First-principles data

orthorhombic anhydrous calcium sulfate (CaSO4) in Pmn21, orthorhombic
functional: r²SCANh
computed smallest direct gap: 8.099 eV

monoclinic TlHgFCl2 in P21/m, monoclinic
functional: HISS
computed smallest direct gap: 4.081 eV